Computed values

According to r²SCAN+rVV10, hexagonal HfSe in P6̄m2 has a plasma frequency along the a axis of 0.86 eV, a b-axis plasma frequency of 0.86 eV, an unscreened plasma frequency along c of 1.14 eV and a largest principal plasma frequency of 1.14 eV.

According to r²SCAN+rVV10, DySCl in P21/c (remark: 4f levels left out) has a calculated band-gap energy of 3.02 eV.

At the r²SCAN+DMFT at 1000 K with no U on the anions, paramagnetic, at long wavelengths level, MgRuF6 in R-3 (double counting: following, bands: r2scan, kelvin: 1000, wavelength: 633) shows a long-wavelength refractive index from DMFT of 1.65.

At the r²SCAN+rVV10 level, rhombohedral In₂Hg₂Te (011̄5) in R3̄m shows a specific surface energy of 0.41 J/m^2.

According to HSE, monoclinic GaAuCd₂Se₄ in Cm has a calculated minimum direct band gap of 0.38 eV.

At the Boltzmann equation in the hybrid HSE06 level, monoclinic VCa₅O₆ in C2/m (temperature: 300) (remark: without scattering by spins) shows an average κL at 300 K (HSE06, BTE) of 14.71 W/(m·K), a smallest principal value of the lattice thermal conductivity tensor at 300 K (HSE06) of 13.03 W/(m·K) and a maximum-to-minimum directional phonon thermal conductivity ratio at 300 K from HSE06 of 1.37.

At the r²SCAN+U level, orthorhombic trinickel bis(arsenate) in Cmce shows an E_f of -1.42 eV atom⁻¹. As measured, Ni3(AsO4)2 (phase not stated) has a formation enthalpy of -1849.3 kJ/mol, or -1.4744 eV/atom (298.15 K).

At the GGA-PBEsol level, tetragonal Bi₄Ti₄Hf (120) in I4/m shows a specific surface energy of 0.66 J/m^2.

At the Boltzmann equation in the hybrid HSE06 level, Ti2V(PO4)3 in R3c (temperature: 300) (remark: without scattering by spins, k-mesh untested) shows an average κL at 300 K (HSE06, BTE) of 5.45 W/(m·K), a LTC in the most thermally resistive direction at 300 K from the phonon Boltzmann equation at the HSE06 level of 5.04 W/(m·K) and a max/min LTC anisotropy at 300 K (DFT-HSE06 + BTE) of 1.12.

According to r²SCAN, cubic rubidium hexachlorotechnetate in Fm3̄m has an inverse absorption coefficient α⁻¹ at 30.4 nm from time-dependent density functional theory of 54.2 nm, an inverse absorption coefficient α⁻¹ at 58.4 nm from time-dependent density functional theory of 7.9 nm, a TD-DFT reflectivity R at λ = 30.4 nm of 0.42 %, a TD-DFT reflectivity R at λ = 58.4 nm of 12.9 % and an attenuation length at λ = 30.4 nm normalized to its value at λ = 58.4 nm of 6.9.

At the r²SCAN level, cubic Ga₂Ti₆H in Fm3̄m shows a r2SCAN resistivity of a square wire of width 8 nm at 300 K, including any spin-orbit correction of 75.2 μΩ·cm, a Drude momentum relaxation time of electrons at 300 K in r2SCAN, with any spin-orbit coupling correction included of 12.8 fs, a phonon-limited resistivity at 77 K from the Ziman formula (r2SCAN, including any spin-orbit correction) of 5.84 μΩ·cm, a plasma energy ħω_p calculated with r2SCAN, including any SOC shift of 2.71 eV, a relative increase in electron-phonon resistivity with temperature at 300 K in r²SCAN (spin-orbit correction included, if any) of 0.382 % per K and a r2SCAN electrical resistivity anisotropy ratio (max/min, including any SOC correction) of 1.00.

According to r²SCAN+rVV10, monoclinic SbTeS₃ (113) in P2₁/m has a work function of 4.93 eV.

According to HSE, orthorhombic lead aluminate in Ama2 has a static k value of 15.8.

According to r²SCAN+U, monoclinic MoTaCa₂O₆ in P2₁/m has a MFP above which phonons contribute half of κL at 300 K from the Boltzmann transport equation with r²SCAN+U of 29.8 nm and a Γ_4ph/Γ_total of heat-carrying phonons at 300 K (r2SCAN+U, BTE) of 8.5 %.

According to G0W0 from r²SCAN, orthorhombic Ga₃Sr₂ in Cmcm (start: r²SCAN) has a hot-electron lifetime at 2 eV (G0W0) of 4.0 fs, an inelastic mean free path of electrons at 2 eV from one-shot GW of 2.1 nm, a G0W0 quasiparticle lifetime of holes 2 eV below the Fermi level of 1.7 fs, an inelastic mean free path (IMFP) of 2 eV holes from G₀W₀ of 0.8 nm and an inelastic mean free path of electrons at 5 eV from one-shot GW of 0.74 nm.

According to r²SCAN, Li2Pt3Ge in P4332 has a V/N of 16.2 Å3/atom.

According to r²SCAN, MgZrO3 in R-3 (temperature: 300) has a lattice contribution to the c-axis thermal conductivity at 300 K from Boltzmann transport theory at the r2SCAN level of 9.28 W/(m·K).

At the Boltzmann equation in r²SCAN+rVV10, with Hg's mass set to 24.3 level, monoclinic Zn₂HgTe₃ in Cc (temperature: 300, grain: 20, mass of: Hg, mass: 24.3) shows an off-diagonal share of the phonon thermal conductivity at 300 K from r2SCAN Boltzmann transport with one atomic species assigned a different mass of 3.13 %, a four-phonon contribution to the total scattering rate of heat-carrying phonons at 300 K with one element's mass modified (BTE, r2SCAN) of 30.3 %, a Λ50 at 300 K (phonon BTE, r2SCAN, mass of one element changed) of 166.1 nm, a lattice thermal conductivity along the a axis at 300 K from the Boltzmann transport equation in r2SCAN with the atomic mass of one element changed of 5.47 W/(m·K), a b-direction κph at 300 K from the Peierls–Boltzmann equation at the r²SCAN level, with one element assigned a different atomic mass of 4.95 W/(m·K) and a c-axis lattice thermal conductivity at 300 K from the Boltzmann transport equation in r2SCAN with the atomic mass of one element altered of 5.21 W/(m·K).

At the r²SCAN level, monoclinic Sc₅SeS₅ in C2/m shows an E_f of -2.13 eV atom⁻¹.

At the r²SCAN+D4 level, monoclinic ordered BiTe₀.₅Se₂.₅ in P2₁/m shows a calculated minimum direct band gap of 1.41 eV.

According to r²SCAN+U, tetragonal Au₂CdO₄ in I4₁/amd has a shear modulus of 16 GPa and a tensile modulus of 43 GPa.

According to a photodiode's simulation (drift-diffusion, with HSE06's gap and carriers and r²SCAN+rVV10's spectrum), YZnPO in R-3m has a bandwidth × quantum efficiency of 0.00 GHz.

According to r²SCAN+rVV10, tetragonal SnCdAg₂Te₄ in I4̄ has a V/N of 33.3 Å3/atom.

At the r²SCAN+rVV10 level, orthorhombic ordered MgTe₀.₇₅Se₀.₂₅ in Pmm2 shows a magnetic moment of 0.00 Bohr magnetons per atom.